Ta4NbGa3 (space group I4/mmm) / DFT-LDA / reflectance at 589 nm: 53.80 % / refractive index at 589 nm: 3.195 / refractive index at 193 nm: 1.719 / extinction coefficient at 193 nm: 2.370
C6H6INO (space group P21, #4), under 0.5 GPa pressure / HSE06+D3 / calculated smallest direct gap: 4.588 eV
W2Co3Cu (space group R-3m, #166) / r2SCAN meta-GGA / net magnetic moment: 1.07 μB per atom
cesium iodate (space group R3m, #160) / PBEsol+D3(BJ) / lowest optical phonon at the zone centre (negative if imaginary): 92.56 cm⁻¹